When a dangling bond on a Ge atom bound to three Si atoms in the vicinity of the unstrained Si0.75Ge0.25(001)–SiO2 interface (0.5 Å into the Si0.75Ge0.25 from interface 2, total charge +1, reaction: Ge-H + H in a bond of the channel → bare Ge + H2) is calculated with HISS (remark: one path at one site in one model; the reactants have a lower arrangement; the same calculation in HSE06 missed its lab check), the E(initial) − E(neutral DB) − E(H2, gas) − E(hole at Si0.75Ge0.25 VBM) is -0.14 eV.